DFT results

Formula; System; Theory; Remark; ΔE‡ relative to the adsorbed reactants [eV]; Transition-state energy relative to the separated reactants [eV]; Reverse barrier from the adsorbed products [eV]; Overall activation energy (maximum energy rise from any state to any later state, desorption included) [eV]
(100) silicon with a 2×1 dimer reconstruction and every dimer atom singly Cl-terminated; etch step (*Si)2(*SiCl)Si• + PF5(g) → (*Si)2(*SiCl)SiF + PF4(g) (the dangling bond taking F from PF5), 1.18 nm² cell; HSE06-D3(BJ)//r²SCAN+rVV10; "this method missed its lab check on barriers; semilocal DFT tends to lower or remove radicals' barriers"; 1.10; 0.84; 1.20; 1.10